Calculated properties

Crystal & System & Functional & Remark & ¹⁷O NMR quadrupolar coupling parameter C_Q [MHz] & Asymmetry parameter η of the electric field gradient tensor \\
\hline
amorphous InGaZnO4 & O atom (bonded to 2 Ga and 1 Zn; 3.32 Å from the defect) at interstitial H (charge +1; as a hydroxyl; nearest metals In at 2.5 Å, Ga at 2.6 Å, Ga at 2.7 Å, Zn at 2.7 Å and In at 3.0 Å) & DFT (r2SCAN) & such values missed their lab check; a learned potential made the glass & 4.71 & 0.30 \\